Q: What does DFT (r2SCAN) give for O₃PdSr₂ [Immm] ((100) biaxial strain, ε = -0.75%)?
A: The theoretical smallest direct gap is 0.977 eV.

Q: What does PET-MAD-S 1.6 (machine-learned potential) give for titanium monosilicide [F4̄3m]?
A: The volume is 23.9 Å³ per atom.

Task: estimate the DFT-PBE result for Sc3InAlN5 [Cm] (on the lattice of Sc3GaAlN5).
Answer: mean electron effective mass 0.46 electron masses

Q: What does DFT-PBEsol give for C₂SiTa [P3m1] ((0001) biaxial strain, ε = -0.5%)?
A: The density of states within about 0.2 eV of the Fermi level is 0.227 states/eV per atom, the energy relative to the unstrained cell is 1.004 meV/atom and the mean in-plane stress, positive in tension is -2.096 GPa.

Task: estimate the MACE-MPA-0+D3(BJ) (machine-learned potential) result for a nanosheet of molybdenum diselenide (under an in-plane biaxial strain of +2%).
Answer: energy relative to the unstrained cell 9.622 meV/atom and mean in-plane stress, positive in tension 2.313 N/m

Q: What does rev-vdW-DF2 give for HgI₂NP [Amm2]?
A: The volume is 31.5 Å³ per atom.

Q: What does MACE-MPA-0 (machine-learned potential) give for Co3PtNi8 [C2/m] (remark: without LO-TO splitting)?
A: The highest zone-center phonon frequency is 276 cm⁻¹.

Task: estimate the MS2 result for MnP-type nickel monosilicide (+1% strain along [010], no Poisson relaxation).
Answer: density of states within about 0.2 eV of the Fermi level 0.245 states/eV per atom